DFT results

crystal, symmetry, system, functional, remark, result
tetragonal intermetallic SrZnBi2, I4/mmm, electrons, r2SCAN + SOC, "The undoped crystal's own electrons and holes change the coefficient by 10 μV/K or more up to 10²⁰ per cm³ at 300 K, up to 10²¹ at 600 K and up to 10²¹ at 900 K, and the second set's often at heavier doping and lower temperature too. Those values hang on the overlap, and on giving electrons and holes the same relaxation time. r2SCAN can close a real gap. HSE06 gives these bands no gap", thermoelectric power (TEP) at 600 K with doping of 1e+18 per cubic centimetre -46 μV K⁻¹; thermoelectric power (TEP) at 600 K with doping of 1e+19 per cubic centimetre -48 μV K⁻¹; thermoelectric power (TEP) at 600 K with doping of 1e+20 per cubic centimetre -59 μV K⁻¹; thermoelectric power (TEP) at 600 K with doping of 1e+21 per cubic centimetre -74 μV K⁻¹
monoclinic LaInGeS4, P2_1, holes, HSE06 + SOC, -, thermoelectric power (TEP) at 600 K with doping of 1e+18 per cubic centimetre 615 μV K⁻¹; thermoelectric power (TEP) at 600 K with doping of 1e+19 per cubic centimetre 418 μV K⁻¹; thermoelectric power (TEP) at 600 K with doping of 1e+20 per cubic centimetre 226 μV K⁻¹; thermoelectric power (TEP) at 600 K with doping of 1e+21 per cubic centimetre 71 μV K⁻¹
YSb3S6, P21/m, electrons, HSE06 + SOC, -, thermoelectric power (TEP) at 600 K with doping of 1e+18 per cubic centimetre -549 μV K⁻¹; thermoelectric power (TEP) at 600 K with doping of 1e+19 per cubic centimetre -351 μV K⁻¹; thermoelectric power (TEP) at 600 K with doping of 1e+20 per cubic centimetre -156 μV K⁻¹; thermoelectric power (TEP) at 600 K with doping of 1e+21 per cubic centimetre -37 μV K⁻¹
orthorhombic SrYAgSeS2, Cmcm, holes, HSE06 + SOC, -, thermoelectric power (TEP) at 600 K with doping of 1e+18 per cubic centimetre 624 μV K⁻¹; thermoelectric power (TEP) at 600 K with doping of 1e+19 per cubic centimetre 428 μV K⁻¹; thermoelectric power (TEP) at 600 K with doping of 1e+20 per cubic centimetre 244 μV K⁻¹; thermoelectric power (TEP) at 600 K with doping of 1e+21 per cubic centimetre 95 μV K⁻¹
tetragonal terbium magnesium germanide Tb2MgGe2, P4/mbm, holes, DFT-HSE06, -, thermoelectric power (TEP) at 600 K with doping of 1e+18 per cubic centimetre 4 μV K⁻¹; thermoelectric power (TEP) at 600 K with doping of 1e+19 per cubic centimetre 4 μV K⁻¹; thermoelectric power (TEP) at 600 K with doping of 1e+20 per cubic centimetre 4 μV K⁻¹; thermoelectric power (TEP) at 600 K with doping of 1e+21 per cubic centimetre 2 μV K⁻¹
orthorhombic KLi2BO3, Pnma, holes, r2SCAN + SOC, "The holes are so heavy that they may hop rather than move in bands, which the calculation assumes", thermoelectric power (TEP) at 600 K with doping of 1e+18 per cubic centimetre 821 μV K⁻¹; thermoelectric power (TEP) at 600 K with doping of 1e+19 per cubic centimetre 622 μV K⁻¹; thermoelectric power (TEP) at 600 K with doping of 1e+20 per cubic centimetre 424 μV K⁻¹; thermoelectric power (TEP) at 600 K with doping of 1e+21 per cubic centimetre 222 μV K⁻¹
triclinic strontium hafnium titanium oxide Sr4Hf3TiO12, P-1, electrons, r2SCAN + SOC, -, thermoelectric power (TEP) at 600 K with doping of 1e+18 per cubic centimetre -608 μV K⁻¹; thermoelectric power (TEP) at 600 K with doping of 1e+19 per cubic centimetre -410 μV K⁻¹; thermoelectric power (TEP) at 600 K with doping of 1e+20 per cubic centimetre -212 μV K⁻¹; thermoelectric power (TEP) at 600 K with doping of 1e+21 per cubic centimetre -54 μV K⁻¹
orthorhombic sodium silver oxide Na3AgO2, Ibam, holes, r2SCAN + SOC, -, thermoelectric power (TEP) at 600 K with doping of 1e+18 per cubic centimetre 635 μV K⁻¹; thermoelectric power (TEP) at 600 K with doping of 1e+19 per cubic centimetre 437 μV K⁻¹; thermoelectric power (TEP) at 600 K with doping of 1e+20 per cubic centimetre 249 μV K⁻¹; thermoelectric power (TEP) at 600 K with doping of 1e+21 per cubic centimetre 104 μV K⁻¹
CrB-type TaB, -, holes, HSE06 + SOC, -, thermoelectric power (TEP) at 600 K with doping of 1e+18 per cubic centimetre -24 μV K⁻¹; thermoelectric power (TEP) at 600 K with doping of 1e+19 per cubic centimetre -24 μV K⁻¹; thermoelectric power (TEP) at 600 K with doping of 1e+20 per cubic centimetre -24 μV K⁻¹; thermoelectric power (TEP) at 600 K with doping of 1e+21 per cubic centimetre -23 μV K⁻¹
hexagonal intermetallic BaHgSn, P6_3/mmc, holes, r2SCAN + SOC, "The undoped crystal's own electrons and holes change the coefficient by 10 μV/K or more up to 10²⁰ per cm³ at 300 K, up to 10²⁰ at 600 K and up to 10²⁰ at 900 K, and the second set's often at heavier doping and lower temperature too. Those values, of which some even have their sign reversed, hang on the overlap, and on giving electrons and holes the same relaxation time. r2SCAN can close a real gap. HSE06 gives these bands no gap", thermoelectric power (TEP) at 600 K with doping of 1e+18 per cubic centimetre -19 μV K⁻¹; thermoelectric power (TEP) at 600 K with doping of 1e+19 per cubic centimetre -17 μV K⁻¹; thermoelectric power (TEP) at 600 K with doping of 1e+20 per cubic centimetre 1 μV K⁻¹; thermoelectric power (TEP) at 600 K with doping of 1e+21 per cubic centimetre 44 μV K⁻¹
monoclinic hafnium titanium palladium arsenide HfTi2Pd4As4, Pm, electrons, r2SCAN + SOC, "The undoped crystal's own electrons and holes change the coefficient by 10 μV/K or more up to 10²¹ per cm³ at 300 K, up to 10²¹ at 600 K and up to 10²¹ at 900 K, and the second set's often at heavier doping and lower temperature too. Those values, of which some even have their sign reversed, hang on the overlap, and on giving electrons and holes the same relaxation time. r2SCAN can close a real gap. HSE06 gives these bands no gap", thermoelectric power (TEP) at 600 K with doping of 1e+18 per cubic centimetre 12 μV K⁻¹; thermoelectric power (TEP) at 600 K with doping of 1e+19 per cubic centimetre 11 μV K⁻¹; thermoelectric power (TEP) at 600 K with doping of 1e+20 per cubic centimetre 4 μV K⁻¹; thermoelectric power (TEP) at 600 K with doping of 1e+21 per cubic centimetre -36 μV K⁻¹
luzonite-type Ga0.75Al0.25As, -, electrons, HSE06 + SOC, -, thermoelectric power (TEP) at 600 K with doping of 1e+18 per cubic centimetre -407 μV K⁻¹; thermoelectric power (TEP) at 600 K with doping of 1e+19 per cubic centimetre -246 μV K⁻¹; thermoelectric power (TEP) at 600 K with doping of 1e+20 per cubic centimetre -132 μV K⁻¹
monoclinic GeNb2O6, C2/c, electrons, HSE06 + SOC, -, thermoelectric power (TEP) at 600 K with doping of 1e+18 per cubic centimetre -743 μV K⁻¹; thermoelectric power (TEP) at 600 K with doping of 1e+19 per cubic centimetre -545 μV K⁻¹; thermoelectric power (TEP) at 600 K with doping of 1e+20 per cubic centimetre -347 μV K⁻¹; thermoelectric power (TEP) at 600 K with doping of 1e+21 per cubic centimetre -157 μV K⁻¹
MgZnTe2, Pmn21, electrons, r2SCAN + SOC, -, thermoelectric power (TEP) at 600 K with doping of 1e+18 per cubic centimetre -490 μV K⁻¹; thermoelectric power (TEP) at 600 K with doping of 1e+19 per cubic centimetre -298 μV K⁻¹; thermoelectric power (TEP) at 600 K with doping of 1e+20 per cubic centimetre -143 μV K⁻¹; thermoelectric power (TEP) at 600 K with doping of 1e+21 per cubic centimetre -76 μV K⁻¹
clinopyroxene ZnSiO3, -, electrons, HSE06 + SOC, -, thermoelectric power (TEP) at 600 K with doping of 1e+18 per cubic centimetre -473 μV K⁻¹; thermoelectric power (TEP) at 600 K with doping of 1e+19 per cubic centimetre -278 μV K⁻¹; thermoelectric power (TEP) at 600 K with doping of 1e+20 per cubic centimetre -109 μV K⁻¹
orthorhombic strontium aluminum oxide Sr2Al6O11, Pnnm, electrons, r2SCAN + SOC, -, thermoelectric power (TEP) at 600 K with doping of 1e+18 per cubic centimetre -479 μV K⁻¹; thermoelectric power (TEP) at 600 K with doping of 1e+19 per cubic centimetre -284 μV K⁻¹; thermoelectric power (TEP) at 600 K with doping of 1e+20 per cubic centimetre -112 μV K⁻¹